Calculated properties

formula, symmetry, system, theory, remark, result
Sn3S5Se, P3m1, -2.25% biaxial strain in the (0001) plane, GW (G0W0 from PBE), -, calculated minimum vertical band gap 1.907 eV
VTiC₂, P4/mmm, -, RPBE, -, D(E) averaged from about 0.2 eV below to about 0.2 eV above EF 0.450 states/eV per atom; Fermi velocity averaged over the Fermi surface 4.134 10⁵ m/s
CuLi₂As, Fm3̄m, -, PW91, without LO-TO splitting, highest Γ-point phonon frequency 371 cm-1
Cd2STe, R3m, +1% uniaxial strain along [1-100], Stillinger-Weber (force field), -, cell volume per atom 29.3 Å3/atom